First-principles data

third transition state in the aqueous oxidation of the Ga-P bond of Ga(OH)2(H2O)-PH2 (a cluster model of GaP) by Br2, 3 further explicit waters, etchant at 1 mol/L, multistep oxidation; at this point: Ga-Br forms and P-Br breaks by ωB97M-V/SMD//B3LYP-D4 (remark: the vibrations don't confirm a saddle) => WBI of the Ga–P bond to the leaving group 0.61, intrinsic atomic orbital (IAO) charge on the Ga center 1.16 e, intrinsic atomic orbital (IAO) charge of the departing phosphorus 0.42 e, WBI of the forming Ga–Br bond 0.22